| formula | symmetry | system | functional | remark | result |
|---|---|---|---|---|---|
| Cd₁₄GeSe₁₆ | Cm | interstitial Cu (Cuᵢ) | r2SCAN+rVV10 | - | relaxation volume of one Cu interstitial 18.4 Å3; change in total cell magnetisation on addition of one copper atom 0.87 μB |
| Gd4Cr4SiO20 | C2/m | interstitial Cu | r2SCAN meta-GGA | - | relaxation volume of one Cu interstitial -1.1 Å3; change in total cell magnetisation on addition of one copper atom 1 μB |
| pyrochlore Ca₂Sb₂O₇ | - | interstitial Cu (Cuᵢ) | r2SCAN meta-GGA | - | relaxation volume of one Cu interstitial 20.4 Å3; change in total cell magnetisation on addition of one copper atom 0.00 μB |
| NbBiNa₂O₆ | R3 | interstitial Cu (Cuᵢ) | r2SCAN meta-GGA | - | relaxation volume of one Cu interstitial 26.9 Å3; change in total cell magnetisation on addition of one copper atom 1 μB |
| TiInSc₇Mg₂Te₁₄Se₂ | R3m | interstitial Cu (Cuᵢ) | r2SCAN+rVV10 | in a cell of 27 atoms | relaxation volume of one Cu interstitial -5.4 Å3 |
| ordered Sc₂Se₂.₅S₀.₅ | F222 | interstitial Cu (Cuᵢ) | r2SCAN+rVV10 | - | relaxation volume of one Cu interstitial 0.5 Å3; change in total cell magnetisation on addition of one copper atom 0.00 μB |
| Mg2TiSn2Se8 | P212121 | interstitial Cu | r2SCAN meta-GGA | - | relaxation volume of one Cu interstitial 6.1 Å3; change in total cell magnetisation on addition of one copper atom 0.96 μB |
| VNbO₅ | Pnma | interstitial Cu (Cuᵢ) | r2SCAN meta-GGA | - | relaxation volume of one Cu interstitial 1.4 Å3; change in total cell magnetisation on addition of one copper atom 0.00 μB |
| willemite-type Zn₂GeO₄ | - | interstitial Cu (Cuᵢ) | r2SCAN meta-GGA | - | relaxation volume of one Cu interstitial 7.6 Å3; change in total cell magnetisation on addition of one copper atom 0.00 μB |
| Hf₃Rb₂Te₇ | P6₃/m | interstitial Cu (Cuᵢ) | r2SCAN+rVV10 | - | relaxation volume of one Cu interstitial 0.6 Å3; change in total cell magnetisation on addition of one copper atom 0.00 μB |
| ordered Cd₀.₅Zn₀.₅Se₀.₅S₀.₅ | R3m | interstitial Cu (Cuᵢ) | r2SCAN meta-GGA | - | relaxation volume of one Cu interstitial 15.9 Å3; change in total cell magnetisation on addition of one copper atom 0.00 μB |
| Ca2Pb3O8 | C2/m | interstitial Cu | r2SCAN meta-GGA | - | relaxation volume of one Cu interstitial 12.2 Å3; change in total cell magnetisation on addition of one copper atom 0.00 μB |
| Mg2HfSn2Se8 | P212121 | interstitial Cu | r2SCAN+rVV10 | - | relaxation volume of one Cu interstitial 7.5 Å3; change in total cell magnetisation on addition of one copper atom 0.00 μB |
| NbZn₄Li₃S₈ | P2 | interstitial Cu (Cuᵢ) | r2SCAN meta-GGA | - | relaxation volume of one Cu interstitial 3.2 Å3; change in total cell magnetisation on addition of one copper atom 1 μB |
| ordered In₂Se₂.₅S₀.₅ | Imm2 | interstitial Cu (Cuᵢ) | r2SCAN+rVV10 | - | relaxation volume of one Cu interstitial 2.8 Å3; change in total cell magnetisation on addition of one copper atom 0.00 μB |
| In18WN20 | P21/m | interstitial Cu | r2SCAN meta-GGA | - | relaxation volume of one Cu interstitial 2.9 Å3; change in total cell magnetisation on addition of one copper atom 0.00 μB |